Calculated properties

Crystal  Symmetry  Case  Functional  Remark  Result
bare NiAl(110)  -  Cl atom (bonded to Ta, and to Al of the surface; one of 4 alike) of intact adsorbed TaCl5, coverage 1.08 per nm²  r2SCAN ΔSCF on r2SCAN+rVV10 geometries  not checked against measurements  ΔE_B(Cl 2p3/2) + Φ(adsorbate-free surface), relative to the average over 5 Cl bonded to Ta in gaseous TaCl5 -2.21 eV; initial-state part of the Cl 2p3/2 shift (relative to Cl bonded to Ta in gaseous TaCl5, a mean over 5 such atoms, after adding the adsorbate-free surface's work function) 0.10 eV; final-state (screening) part of the Cl 2p3/2 shift (relative to Cl bonded to Ta in gaseous TaCl5, a mean over 5 such atoms, after adding the adsorbate-free surface's work function) -2.31 eV
Sn_4 on clean Ge(100)-p(2×2) with buckled dimers  -  lowest flat-lying form  r2SCAN+rVV10  the flat form isn't level  shortest Sn-Sn distance in the cluster 3.10 Å; d_min to surface Ge 2.71 Å; net atomic charge summed over the cluster, Bader method 0.92 e; total Hirshfeld spin moment of the cluster 0.0 μ_B; adhesion energy of the cluster to the support, without cluster relaxation energy (positive = attractive) 7.65 eV
O interstitial near the m-HfO2(001)/a-SiO2 interface  -  5.2 Å into the amorphous SiO2 from interface 2, bonded to 1 O + 2 Si at charge +1, bonded to 2 Si at charge -2  HISS  one site in one model; the defect moves or rebonds away from this site; not converged with the cell's size; the same calculation in HSE06 missed its lab check  0/-2 transition energy with respect to the valence-band top of monoclinic HfO2 3.06 eV
amorphous In-Ga-Zn oxide (In:Ga:Zn = 3:2:1)  -  O atom (bonded to 4 In; 3.20 Å from the defect) at an O vacancy (charge +2; the missing O was bonded to 4 In; nearest metals In at 2.3 Å, In at 2.5 Å, In at 2.6 Å, In at 2.9 Å and In at 3.2 Å)  HSE06 on r2SCAN geometries  such values missed their lab check; a learned potential made the glass  ¹⁷O quadrupolar coupling constant C_Q -2.90 MHz
cubic Ir  #225  cleavage through a sheet of Ge on Ir sites in the (111) plane, 3.91 Ge per nm² or 1 per 4 primitive cells of the plane, neutral cell, cut between atomic planes 2.22 Å apart, with Ge on the relaxed surface after cleaving  DFT (r2SCAN)  -  QTAIM atomic charge q(Ge) 0.63 e; closest Ge-Ir contact 2.557 Å; Ge height above the topmost host atom 0.23 Å
amorphous In-Zn oxide (In:Zn = 1:2)  -  Zn atom (bonded to 3 O; to 4 O without the defect; 2.41 Å from the defect) at an O vacancy holding one H (charge +1; as H on metal; the missing O was bonded to 4 Zn; nearest metals Zn at 1.9 Å, Zn at 1.9 Å, Zn at 2.4 Å, Zn at 3.1 Å and Zn at 3.2 Å)  LAK on r2SCAN geometries  such values missed their lab check; a learned potential made the glass  zinc-67 quadrupolar coupling C_Q 52.7 MHz
HfAl2O5 with an amorphous structure  -  one Ar atom, at one cell's bottleneck, in a ring of 4 Al, 1 Hf and 5 O atoms, centred 1.84 Å from the nearest atom of the undisturbed glass, closest contact Ar to O 2.38 Å  r2SCAN+rVV10  a learned potential made the glass  hopping distance for the barrier crossing 4.2 Å; maximum net host-atom displacement Δr_max for the jump 1.3 Å; single-hop migration barrier from the shallower site (coarser settings) 1.17 eV; ΔE‡ for that one hop from the deeper to the shallower site (coarser settings) 2.14 eV
H-covered Si(001)-2×1  -  reaction GeH3SiH3(g) + H* → SiH3* + GeH4(g) (exchange with a surface group; the molecule's Si atom gives one of its own H atoms to the leaving group, and takes the surface's) at a surface Si atom, 2.36 nm² cell  HSE06-D3(BJ)//r2SCAN+rVV10 with a CCSD(T) cluster correction  not checked against measurements  adsorption energy E_ads of the reactant (negative = exothermic) -0.50 eV; ΔE_rxn (separated reactants → separated products) -0.24 eV; reaction energy ΔE_r before product desorption, referenced to the separated reactants -0.41 eV; gaseous product desorption energy 0.17 eV
Sr5Sn4O13  Cmc21  -  r2SCAN+rVV10 with PBEsol's Born charges and ε∞  not checked against measurements  static dielectric constant (at 0 K) 16
a free film of α-PbO2-type (Pbcn) GeO2  -  with water at a chemical potential of -1.0 eV from a free molecule's energy at 0 K, from bulk and surface energies alone  LDA on r2SCAN+rVV10 geometries  the same calculation in r2SCAN+rVV10 missed its lab check; rough under about 2 nm  thickness below which it is more stable than the rutile (P42/mnm) phase (at that phase's density) 0.65 nm
free-standing HfO2 slab (parent phase: non-polar orthorhombic Pbcn, orientation: (111), cation layers: 5)  -  indexed on a 4.9 × 5.7 × 5.2 Å cell, at +3% biaxial strain, bare  r2SCAN+rVV10  not checked against measurements; it may have no barrier to the lower form; only metastable  longitudinal surface stress along the 7.36 Å edge of the surface cell (negative if compressive) 0.74 N/m; surface stress in the in-plane direction orthogonal to the 7.36 Å edge of the surface cell (positive values tensile) 0.80 N/m; unsigned shear surface stress along the cell's 7.36 Å side 0.71 N/m
wurtzite GaN  P63mc  In on Ga's site next to a vacancy of Ga, charge -2, spin 1/2, about Cs symmetry, nucleus: N with 3 Ga at 1.85 to 1.86 Å, 3.41 Å from the atom with the most spin, mean of 2 alike  hybrid DFT (HSE06)  -  a_iso(¹⁴N) 3.56 MHz; ¹⁴N anisotropic hyperfine constant b (A∥ = a + 2b) 1.72 MHz; C_Q(¹⁴N) -2.31 MHz; EFG asymmetry parameter η 0.07; spin density integrated over the atom's Voronoi cell 0.031 electrons; atomic s spin population ρ_s (PAW sphere) 0.002 electrons
GaAs(110) with one OH on each surface Ga atom and one H on each surface As atom  -  Ti atom (in Cl3Ti; bonded to 3 Cl, and to O of the surface) of the adsorbed product of the step O-H* + TiCl4 → O-TiCl3* + HCl, coverage 0.74 per nm²  r2SCAN ΔSCF on r2SCAN+rVV10 geometries  its lab check passed, but had no case like this; the surface is metastable, as it has a lower form; its calibration, in a metal, may not carry over; the product may have lower forms; less sure, as electrons probably drifted into a level that the hole pulls down; less sure for a transition metal in a compound  Ti 2p3/2 binding energy (referenced to the vacuum level of the adsorbate-free surface, calibrated to one measured line) 462.21 eV
inward transport of atomic chlorine at the PtSi (011) facet terminated by silicon  -  axes b < a < c, 1.3 Cl atoms/nm², from its most stable site on the surface to that 2.37 to 4.73 Å deep  BEEF-vdW on rescaled rev-vdW-DF2 geometries  not checked against measurements; the saddle leads to a state with a displaced host atom  E_a (overall, without ZPE) 6.81 eV
4H-SiC  -  point defect Rh_i, 4H polytype, charge +1, spin 1, about C3v symmetry, nucleus: C with 4 Si at 1.85 to 2.04 Å and 1 Rh at 2.19 Å, 2.19 Å from the atom with the most spin, mean of 3 alike  DD-PBE0 on HSE06 geometries  the ground state is unsure  ¹³C isotropic hyperfine parameter a_iso 14.5 MHz; dipolar part of the ¹³C hyperfine interaction, (A∥ − A_iso)/2 2.93 MHz; spin density integrated over the atom's Voronoi cell 0.046 electrons
MoBr3 bound to the silicon-terminated (10-11) face of hexagonal-phase MoSi2  -  -  rev-vdW-DF2  the surface itself rearranges; some starts fell apart, so it may be short-lived  minimum bond length from adsorbed-species molybdenum to surface silicon 2.30 Å; shortest bond from adsorbate Mo to surface Mo 2.77 Å; minimum bond length from adsorbed-species bromine to surface molybdenum 2.65 Å; minimum bond length from adsorbed-species bromine to surface silicon 2.38 Å; longest Mo-Br bond length in the adsorbate 2.87 Å
S replacing O near the interface of amorphous HfO2 on a single MoS2 layer  -  1.4 Å into the amorphous HfO2 from interface 2, at a site bonded to 4 Hf  TASK  one site in one model; shallow levels aren't counted; includes a wider rearrangement of the stack  stable charge q (E_F at the ML MoS2 VBM) 2 e; energetically most favourable defect charge with the Fermi level at the CB edge of a single MoS2 layer 0.00 e
the reaction Ti(N(CH3)2)2Cl2* → Ti(N(CH3)2)Cl2* + N(CH3)2* on Al-terminated γ-TiAl(110) precovered with 6.6 H per nm²  -  1.37 nm² cell  harmonic transition-state theory on optB88-vdW//rev-vdW-DF2  the same calculation in rev-vdW-DF2 missed its lab check on clean surfaces' barriers; the layer rearranges into a lower form than its reference; counts from the reactant's rearranged layer; may be too fast, as any rise to the separated fragments isn't counted  log10 k_fwd (s⁻¹) at 200 °C 5.3; log10 k_fwd (s⁻¹) at 300 °C 6.8; log10 k_fwd (s⁻¹) at 400 °C 7.8
second intermediate in the aqueous cleavage of the Ga-O bond of Ga(OH)2(H2O)-OSi(OH)3 (a cluster model of a silicate of Ga) by HF with H3O⁺  -  3 further explicit waters, etchant at 1 mol/L, its parts already together, a path on which the metal first binds the new group; at this point: with the bond whole and a new group other than water on the metal  B3LYP-D4/C-PCM  -  angle between the newly formed bond and the leaving-group bond 90 deg
Si on C's site near the interface of nitrided SiO2 on 4H-SiC(11-20)  -  5.3 Å into the 4H-SiC from interface 2, at a site bonded to 4 Si  HISS  one site in one model; the same calculation in HSE06 missed its lab check  thermodynamic charge-state transition energy (+1/0) measured from the valence band top of 4H-SiC 0.40 eV
rutile SnO2(110), initially clean, with 1.6 adsorbed H per nm²  -  reaction H(g) → H(surface), 1.29 nm² cell  r2SCAN+rVV10  not checked against measurements; electrons probably enter the slab's conduction band, so it's sensitive to the cell and method; sensitive to the slab's thickness  avg. reaction energy, zero to current coverage -3.42 eV
the reaction OH* → H* + O* on Si-terminated HfSi(210) (axes b < c < a)  -  -  rev-vdW-DF2  -  oxygen-hydrogen distance in the activated complex (bond being broken) 1.38 Å; magnitude of the imaginary frequency at the transition state in the rigid-slab approximation 1385 1/cm; net adsorbate charge at the transition state from Bader analysis -1.23 e; ZPE correction to the forward barrier -0.15 eV
amorphous ternary oxide containing gallium and zinc in a mole ratio of 1 to 2  -  nearest metal to an H on metal at an O vacancy holding one H (charge -1; with two electrons trapped on metals)  LAK on r2SCAN geometries  such values missed their lab check; a learned potential made the glass; some sites may ionize in a larger cell; some sites include a lasting rearrangement of the glass; most sites are probably less stable than at charge +1  absolute ⁷¹Ga C_Q (highest of 10 sites where that metal is Ga) 28.1 MHz; ⁷¹Ga NMR C_Q magnitude spread (1σ, 10 sites where that atom is Ga) 6.3 MHz
post-reaction complex of the ligand exchange GeH2(CH3)2 + Al(CH3)3 → GeH(CH3)3 + AlH(CH3)2 in the gas phase  -  singlet  r2SCAN-D4//ωB97X-D3(BJ)  not checked against measurements  H_rel (298 K, separated reactants as zero) -20.6 kJ mol⁻¹
clean bixbyite Y2O3(111) surface  -  C atom (bonded to H and 2 O, and to O of the surface) of intact adsorbed HCOOH, coverage 0.52 per nm²  PBEsol ΔSCF on r2SCAN+rVV10 geometries  not checked against measurements; at best metastable, as a reacted form is lower  ΔBE(C 1s) vs. C bonded to H and 2 O in HCOOH(g) -2.27 eV
hydrogen interstitial defect in a-In-Ga-O, In/Ga = 1/2  -  Fermi level at the conduction band minimum, against ½H2  HISS  a learned potential made the glass; the activation energy is too high, to judge by measurements  standard deviation over samples of the lowest formation energy plus long-range migration barrier, charge +1 0.09 eV
orthorhombic IrSi  #62  dissolved Cu, rich limits set by the pure elements or spontaneous vacancies, ignoring other compounds  optB86b-vdW on r2SCAN geometries  the same calculation in r2SCAN missed its lab check; this route is in doubt  equilibrium activation energy for diffusion by the Ir vacancy mechanism, relative to its most stable site (Ir-rich limit) 4.47 eV; Q (V_Ir mechanism, equilibrium, Si-rich, from the most stable site) 3.18 eV
cubic ZrC  #225  vacancy-mediated W diffusion, on Zr's site, paired with a vacancy of Zr, rich limits set by the pure elements or spontaneous vacancies, ignoring other compounds  optB86b-vdW on r2SCAN geometries  the same calculation in r2SCAN missed its lab check; a lower path may be missing; diffusion in real samples may be far faster  diffusion activation energy at the equilibrium vacancy concentration under Zr-rich conditions 12.93 eV; diffusion activation energy at the equilibrium vacancy concentration under C-rich conditions 11.74 eV
(101)-oriented α-cristobalite SiO2 with a single-silanol surface concentration of 4.9 × 10¹⁴ cm⁻²  -  C atom (bonded to H, O and 2 C) of intact adsorbed GaMe2(OiPr), coverage 0.61 per nm²  PBEsol ΔSCF on r2SCAN+rVV10 geometries  not checked against measurements  core-level C 1s binding-energy shift (relative to C bonded to H, O and 2 C in gaseous GaMe2(OiPr)) 0.19 eV
CH3NCH2(ads) on Ni2Al3(10-11) with Al termination  -  -  RPBE//rev-vdW-DF2  the same calculation in rev-vdW-DF2 missed its lab check  E_ads (negative if bound) -1.76 eV; reaction energy to form it from the gases CH4, NH3 and H2 1.56 eV
the reaction H2* → 2 H* on Rh(211) precovered with 2.2 (Cp) per nm²  -  1.78 nm² cell  RPBE//rev-vdW-DF2  not checked against measurements; the layer rearranges into a higher form than its reference, and a lower one may exist; it may split as it lands  reaction energy relative to isolated adsorbed species, without coadsorbate interactions -0.62 eV
amorphous In-Ga oxide (In:Ga = 1:1)  -  O atom (bonded to 3 In at 2.01 to 2.22 Å), defect-free, quenched sample 7  DFT (r2SCAN)  such values missed their lab check; a learned potential made the glass  ¹⁷O quadrupolar coupling constant C_Q 4.16 MHz; EFG asymmetry parameter η 0.58